B substituting for Si at the Σ5 (310)[001] symmetric tilt grain boundary in fluorite NiSi2, one solute atom per 0.92 nm²; r2SCAN meta-GGA (remark: not checked against measurements); ΔE_seg for the lowest-energy segregation site, bulk NiSi2 substitutional reference (negative = attractive): -0.98 eV